First-principles data

We ran r2SCAN on a neutral Mg vacancy (site 2 of 3) in Mg5Ta3N8 (space group R-3m) (32-atom cell) and found that its mean outward NN displacement Δr around the defect is 0.079 Å and its maximum host-atom displacement is 0.187 Å.

When a neutral Ta vacancy in Cr3Si-type Ta3Pt (supercell of 32 atoms) is calculated with optPBE-vdW, the electronic density of states near the Fermi level (within about 0.4 eV) is 0.859 states/eV per atom.

We ran HSE06 on a (001)-oriented film of CaLaSi2 (about 13 Å thick, orientation given in the ordered crystal's axes, with gallium in place of the outermost silicon) and found that its electronic density of states near the Fermi level (within about 0.2 eV) is 0.514 states/eV per atom.

When CoNbGe2(1 0 0) surface (space group #129) (5.5-Å-thick slab) is calculated with LDA (remark: doubtful: it includes the strain energy of another functional's geometry), the surface formation energy is 2.2 J m-2.

When LaRuIrAs2 (space group #119) is calculated with PBEsol+DMFT, the largest long-lived d-shell local moment in the paramagnetic state is 0.020 Bohr magnetons, the largest unscreened (instantaneous) d-shell local moment is 1.463 Bohr magnetons and the ratio of the quasiparticle effective mass to the band mass is 1.039.

We ran LDA on the (010) surface of PbSnSTe (space group Cm) (4.3 Å film) and found that its electron affinity (EA) is 3.6 eV.

When ZrTiAg (space group #107) is calculated with PET-OMat-S (machine-learned potential), the volume per atom is 19 Å^3/atom.

We ran PBEsol on Te substituting for S (site 2 of 2) in a sheet of HfS2Br2 (1 in 12) and found that its substitution energy is 1.0 eV.

When Au incorporated on the Pt sublattice in BaPtN (space group #131) (substitution level 1/8) is calculated with GAM, the electronic density of states near the Fermi level (within about 0.4 eV) is 0.393 states/eV per atom.

We ran HSE12s on a neutral Pd-on-Bi antisite defect in Ca2Pd3Bi (space group #166) (supercell of 24 atoms) and found that its electronic density of states near the Fermi level (within about 0.4 eV) is 0.310 states/eV per atom.

We ran r2SCAN on a neutral Zn vacancy (site 1 of 3) in Ba2AgZn4Ge3 (space group P-4m2) (40-atom cell) and found that its electronic density of states near the Fermi level (within about 0.4 eV) is 0.358 states/eV per atom.

We ran HSE06 on the (010) surface of SrS3 (space group Aea2) (4.0 Å film) and found that its surface formation energy is 0.3 J m-2.